lone Au adatom on 3% biaxially compressed Cu(110) by transition-state theory on PBEsol with r²SCAN+rVV10's prefactor (remark: not checked against measurements; the prefactor is assumed, and may be tenfold off) => rate constant k$_{ex}$(25 °C) per path for exchange with a surface atom 9.3e+07 s⁻¹, rate constant k$_{ex}$(100 °C) per path for exchange with a surface atom 6.6e+08 s⁻¹, rate constant k$_{ex}$(250 °C) per path for exchange with a surface atom 6.1e+09 s⁻¹, rate constant k$_{ex}$(400 °C) per path for exchange with a surface atom 2.1e+10 s⁻¹
amorphous In-Ga-Zn oxide (In:Ga:Zn = 1:1:2), O atom (neighbours Ga at 1.91 Å (which has 4 O), Ga at 1.98 Å (4 O), In at 2.19 Å (5 O), In at 2.26 Å (6 O); 2.0 Å from the defect) at an O vacancy (charge +2; the missing O was bonded to 1 In and 2 Ga; nearest metals Ga at 1.8 Å, In at 2.4 Å, Ga at 2.7 Å, Ga at 3.2 Å and In at 3.6 Å) by r²SCAN ΔSCF (remark: not checked against measurements; a learned potential made the glass; without the cell's charged background, about 0.2 eV higher per unit of positive charge) => O 1s chemical shift in binding energy, referenced to the average of all O sites in the defect-free film 0.98 eV
reaction Pt(CH3)3(Cp)* → Pt(CH3)2(Cp)* + CH3* on Si-terminated PtSi(011) (axes b < a < c) precovered with 15.8 Si per nm², 1.58 nm² cell by RPBE//rev-vdW-DF2 (remark: the surface itself rearranges; the search may have missed a lower arrangement of the layer; the reactant is unbound in this method, so this means little) => reaction barrier measured from the adsorbed reactant 0.60 eV
tetragonal MoSi$_2$ (I4/mmm), Mo-site Be, rich limits set by the pure elements or spontaneous vacancies, ignoring other compounds by RPBE on r²SCAN geometries (remark: not checked against measurements; may not be converged with the cell's size) => dissolution energy of Be from bulk Be (Mo-rich) 3.74 eV, dissolution energy of Be from bulk Be (Si-rich) 2.36 eV
clean (110) surface of GaAs, surface As atom (bonded to 3 Ga, and to Zr of the adsorbate; 0.1 Å below the adsorbate-free surface's top heavy atom) beside intact adsorbed ZrCp(NMe2)3, coverage 0.74 per nm² by HSE06 ΔSCF on r²SCAN+rVV10 geometries (remark: its lab check passed, but had no case like this) => As 3d5/2 chemical shift referenced to the substrate's own As 3d5/2 line -0.36 eV
3C-SiC (F-43m), B on Si's site, net spin 1 μB at charge 0 and 0 μB at charge -1 by HSE06 hybrid DFT => acceptor level (0/−1) above E$_v$ 0.40 eV, acceptor level (0/−1) below E$_c$ 1.83 eV; vs experiment: SiC (3C, F-43m): defect level above the valence band = 0.735 eV (for B, 300 K, acceptor), defect level above the valence band = 735 meV, or 0.735 eV (for B, acceptor, cubic site, photoluminescence)
the reaction SiH3CH3* → SiH2CH3* + H* on Si-terminated NbSi2(10-12) precovered with 5.2 I per nm², 1.53 nm² cell by rev-vdW-DF2 (remark: this method missed its lab check on clean surfaces' barriers; the surface itself rearranges; the layer rearranges into a higher form than its reference, and a lower one may exist; any barrier to entering the layer is left out) => E$_{TS}$ relative to the gas-phase reactant -0.34 eV
wurtzite GaN (P63mc), Be on Ga's site next to Mg on Ga's site, net spin 1 μB at charge -1 and 0 μB at charge -2 by r²SCAN + one-dimensional multiphonon theory with HSE06 coupling (remark: the pair isn't bound at some charges; from an extrapolated curve; near or past the s-wave limit, so it only shows fast capture; such values missed their lab check badly, and real capture can be far faster) => direct nonradiative multiphonon hole capture cross section at room temperature, initial charge state -2 1.1e-13 cm²
clean α-Al$_2$O$_3$(0001) surface, one impact of a neutral 25 eV Ar atom, incident along the normal, on a line that passes 0.74 Å from O 0.1 Å below the top and 1.36 Å from Al at the top, slab at 0 K by r²SCAN molecular dynamics (remark: not checked against measurements; one trajectory, not a mean) => number of target bonds broken and not re-formed 0.00
bare Ir(111) surface, band of the antisymmetric C-H stretch of CH3 bonded to N (2 modes per cell) at the reacting site after the step SiMe3* → SiMe2* + Me* (earlier: SiMe3(NMe2) dissociates at its bond to NMe2), 1.0 nm² cell by DFT (PBEsol) (remark: not checked against measurements; the product may have lower forms) => IR band intensity per simulation cell (electric field along the surface normal) 0.1 km/mol
amorphous In-Zn oxide (In:Zn = 1:5), Zn atom (bonded to 4 O; 2.92 Å from the defect) at an O vacancy (charge +2; the missing O was bonded to 2 In and 2 Zn; nearest metals Zn at 2.3 Å, Zn at 2.4 Å, In at 2.4 Å, In at 2.7 Å and Zn at 2.9 Å) by LAK on r²SCAN geometries (remark: such values missed their lab check; a learned potential made the glass) => C_Q(⁶⁷Zn) -15.7 MHz
8-formula-unit perovskite BaTiO$_3$ cell containing 1 Ca in place of Ti and 1 vacant O site, lowest arrangement found, stress-free, space group P1, pseudocubic axes a ≤ b ≤ c, single domain at 0 K and fixed strain by r²SCAN+rVV10 with PBEsol's Born charges and ε∞ (remark: this method missed its lab check; functionals give different space groups; the cell is polar, so this may be a frozen ferroelectric's response) => static relative permittivity ε$_r$ (maximum principal value) 185
interstitial H near the a-La$_2$O$_3$/a-SiO$_2$ interface, 3.0 Å into the amorphous La2O3 from interface 2, bonded to 1 La + 1 O at charge +1, bonded to 3 La at charge -1 by HSE06 hybrid DFT (remark: one site in one model; one charge is only metastable; the H stays a proton, with its electrons on the stack's own atoms; not converged with the cell's size; its depth differs with its charge; this method missed its lab check; includes rebonding) => E − E$_V$ of amorphous La$_2$O$_3$ for the vertical 0 → +1 transition 2.78 eV, Franck-Condon shift in the final state of the 0 → +1 charge transition 2.02 eV, mass-weighted displacement ΔQ between charge states +1 and 0 19.4 amu^½ Å
Pca2₁ HfO$_2$ with 6.25% Sc on cation sites and 3.12% H on anion sites, stress-free, one quasi-random Hf30Sc2O62H2 cell, uniform polarization reversal with oxygen crossing the cation planes, through Pbcm by HSE06 on r²SCAN+rVV10 geometries (remark: not checked against measurements) => barrier height for polarization switching 186.7 meV per formula unit
InGaZnO$_4$ in a low-density amorphous state at 4.75 g/cm³, Ga atom (bonded to 4 O; 2.08 Å from the defect) at an O vacancy (charge +2; the missing O was bonded to 2 In and 1 Ga; nearest metals Ga at 2.1 Å, In at 2.3 Å, In at 3.2 Å, In at 3.2 Å and Zn at 4.0 Å) by r2SCAN meta-GGA (remark: such values missed their lab check; a learned potential made the glass; includes a lasting rearrangement of the glass) => ⁷¹Ga NMR quadrupolar coupling parameter C_Q 22.9 MHz, quadrupolar asymmetry 0.68
amorphous phase of In-Ga-Zn-O with 2:3:1 cation stoichiometry, Ga atom (bonded to 5 O; 2.68 Å from the defect) at interstitial H (charge -1; as a hydroxyl; nearest metals Zn at 2.4 Å, In at 2.5 Å, In at 2.5 Å, Ga at 2.7 Å and Ga at 2.7 Å) by HSE06 on r²SCAN geometries (remark: such values missed their lab check; a learned potential made the glass; metals trap two of the electrons, and in HSE06 such forms are almost never as stable as charge +1) => ⁷¹Ga NMR quadrupolar coupling parameter C_Q 20.3 MHz